Simulation summary

## Sn$_{3}$As$_{3}$P (I2$_{1}$3, #199)
r2SCAN+rVV10 results
formation energy: 0.0 eV/atom

## Sr$_{2}$CaPbSe$_{4}$ (100) surface (P4/mmm, #123)
r2SCAN+rVV10 results
surface energy: 0.5 J/m2

## Zr$_{5}$Cu$_{4}$ (100) surface (I4/mmm, #139)
r²SCAN results
surface energy: 1.9 J/m2

## Ba2TaMoO6 (Fm-3m)
r2SCAN+U results
volume: 14 Å³/atom